r²SCAN ΔSCF on r²SCAN+rVV10 geometries gives a Si atom (in C8H23OSb2Si2; bonded to 3 C and Sb; one of 2 alike) of the adsorbed product of the step O-Sb(OEt)2* + Sb(SiMe3)3 → O-Sb(OEt)(Sb(SiMe3)2)* + SiMe3(OEt) (earlier: Sb(OEt)3 binds at O-H and loses OEt as EtOH) on α-cristobalite SiO2 (101) with silanol number α_OH = 4.9 nm⁻² (single silanols) (surface coverage 0.61 nm⁻²) (remark: its lab check passed, but had no case like this; the product may have lower forms) an initial-state part of the Si 2p3/2 shift (relative to the substrate's own line) of -1.80 eV.
r²SCAN ΔSCF on r²SCAN+rVV10 geometries predicts that a Si atom (in C4H12NSi; bonded to 2 H and N, and to N of the surface) of the adsorbed product of the step SiH2(NHtBu)2 → SiH2(NHtBu)* + NHtBu* on bare TiN(100) surface (surface coverage 0.86 nm⁻²) (remark: not checked against measurements; the program warned about the relaxation's electronic state; the product may have lower forms) has an initial-state part of the Si 2p3/2 shift (relative to Si bonded to 2 H and 2 N in gaseous SiH2(NHtBu)2, after adding the adsorbate-free surface's work function) of 1.01 eV.